Calculated properties

La$_3$Ta$_2$N$_6$ (I4/mmm, #139), (0 0 1) slab by r2SCAN -> energy of fluorine adsorption with the regularized-restored SCAN (r²SCAN) functional -2.52 eV
SrSi$_2$O$_5$ (Cmce, #64) by a search for surface states (r2SCAN) -> calculated in-gap extent of occupied surface states above the bulk VBM 0.01 eV
LiSnTe$_2$ (C2/c, #15) by r2SCAN -> ΔH$_f$ -0.56 eV per atom
RhTaO4 (I41md) by r2SCAN -> ρ 8.58 g/cm³, energy relative to the most stable decomposition products 12 meV per atom, atomisation energy per atom 6.28 eV per atom
SrIr6Si4 (P-6m2) by r2SCAN, with faces that a learned potential relaxed and DFT didn't -> energy of formation of a 5 nm nanocrystal based on surface slabs optimised with an ML potential instead of DFT -0.491 eV per atom
NaMgVO$_4$ (Pnma, #62) by r2SCAN+U -> magnetic moment 0.00 μ_B/atom
ThSc$_2$Fe$_9$ (R$\bar{3}$m, #166) by r2SCAN -> mean formation energy of a set of vacancies 1.95 eV
Mg$_4$Ti$_5$OsO$_{16}$ (P1, #1), (1 1 $\bar{2}$) slab by r2SCAN (remark: may be polar) -> surface energy 1.19 J/m2
Co2Ge (Pnma), (013) surface by r2SCAN -> workfunction 4.67 eV
ZrTiS6 (Pm) by optB86b-vdW -> ΔH$_f$ -1.20 eV per atom
C15 ThIr$_2$ by r2SCAN -> ρ 18.11 g/cm³, energy relative to the most stable decomposition products 7 meV per atom, atomisation energy per atom 7.59 eV per atom, DOS at E$_F$ 1.04 per eV per atom
Er$_2$TeS (R3m, #160) by r2SCAN+rVV10 -> modulus of rigidity (G) 54 GPa, modulus of elasticity 135 GPa